Computed values

D019 AlTi3, Pd on the Al site (PdAl), sublattice concentration 1/6 by PET-OMat-S (machine-learned potential) => energy of substitution 0.29 eV
α-Mg2C3, In on the Mg site (InMg), sublattice concentration 1/16 by HSE06 hybrid DFT => energy of substitution 3.26 eV
tetragonal intermetallic La9InAl2 (space group P4/mmm, tetragonal), Y on the La site (YLa) (site 3 of 4), sublattice concentration 1/18 by SCAN+rVV10 => energy of substitution 0.08 eV
trigonal strontium rhodium phosphide SrRh2P2 (space group P3221, trigonal), Ru on the Rh site (RuRh) (site 2 of 2), sublattice concentration 1/12 by PET-OMat-S (machine-learned potential) => energy of substitution 0.25 eV